Computed values

* MgSnGe2O6 [R3, rhombohedral], Ga dopant on a Ge site (Ga_Ge) (site 2 of 2), site fraction 1/8: SevenNet-l3i5 (machine-learned potential) substitution energy -0.31 eV
* La2Pt5Zn5 [Pmmm], Co substituting for Pt (next to 6 Zn), 1 in 10: HSE06 substitution energy 2.88 eV
* CuInSTe [Cc], Sb substituting for Te, 1 in 8: HSE06 substitution energy 1.45 eV
* ThIn2PbTe4 [P2/m, monoclinic], Sb dopant on a Te site (Sb_Te) (next to 3 In, 2 Pb and 1 Th), site fraction 1/16: HSE06 (remark: doubtful: it includes the strain energy of another functional's geometry) substitution energy 1.35 eV
* Ga2Al3O8 [C2/m, monoclinic], S dopant on an O site (S_O) (site 1 of 3), site fraction 1/16: SevenNet-0 (machine-learned potential) substitution energy 3.36 eV
* PtAl8 [I4/mmm], Ir substituting for Pt, 1 in 8: r2SCAN+rVV10 substitution energy 0.06 eV
* L12 PtCu3, Cd dopant on a Pt site (Cd_Pt), site fraction 1/8: r2SCAN substitution energy 0.58 eV
* SnPtS3Se [Cm], As substituting for Se (next to 3 Sn), 1 in 6: r2SCAN+D3(BJ) substitution energy 1.86 eV